{"compound": "F8LuSrY", "space_group": "C2/c, monoclinic", "method": "PET-MAD-S 1.6 (machine-learned potential)", "formation energy from the elements [eV atom⁻¹]": -4.42}
{"compound": "Cl5Cs2Sc", "space_group": "P4/mmm, tetragonal", "method": "HSE12s", "computed band gap Eg [eV]": 5.39}